Simulation summary

Si in Fd-3m, Co on Si's site at the perfect 60° dislocation, Burgers vector 1/2⟨110⟩, line along ⟨110⟩, glide plane (111), core structure: glide set, with a 5/7 ring and its core atoms paired along the line, one defect per 15.4 Å of line by r2SCAN meta-GGA → nearest-neighbor distance of Co at the dislocation core, charge state 0 2.20 Å, net atomic charge of Co at the dislocation core from Löwdin population analysis, charge state 0 0.53 e, Hirshfeld μ(Co), core site, charge state 0 1.05 μ_B, distance of the lowest-energy site from the dislocation core centre, charge state 0 2.5 Å, excess Voronoi cell volume in the defect-free core at its preferred segregation site (charge state 0) -0.3 %
isolated Co atom dissolved interstitially in a-C:H (H atomic fraction 36%), charge 0 e, most stable site in each amorphous cell, cell-averaged by r2SCAN meta-GGA (remark: this method missed its lab check; the glass is a bond-switching model; charge or spin leaves the guest in some cells) → shortest interatomic distance from Co 1.73 Å
hexagonal titanium in #194, Co solute atom at an Ti lattice site near the I2 SF on (0001) by r2SCAN meta-GGA (remark: this method probably overstates the magnetism) → d<sub>NN</sub>(Co), site closest to fault plane 2.855 Å, nearest-neighbor distance of Co far from the fault 2.624 Å, relaxation volume at a bulk-like site far from the fault plane -6.5 Å³
an extra Co atom in amorphous ZnSnO3, charge +2, mean over cells' lowest sites by r2SCAN meta-GGA (remark: this method missed its lab check; a learned potential made the glass; charge or spin leaves the guest in some cells) → shortest interatomic distance from Co 1.88 Å